compound & symmetry & system & functional & remark & adsorption energy of NH3 by r2SCAN [eV] \\
\hline
Ca$_5$Pd$_2$Sb & #140 & (001) face & r²SCAN & - & -1.04 \\
YAg$_6$Zn$_6$ & #71 & - & r²SCAN & −1.24 eV and −0.75 eV on other faces & -1.19 \\
Ni5(PO4)4 & P-1 & (1-10) surface & r²SCAN & - & -1.76 \\